## Ga on Cu's site in amorphous Cu50Zr50, mean over sites
r2SCAN results
remark: not checked against measurements; a learned potential made the glass; some hops end in hardly any well; only 1 site gave a value; sites were chosen for an easy hop of the host's atom
jump barrier into an adjacent copper vacancy: 0.29 eV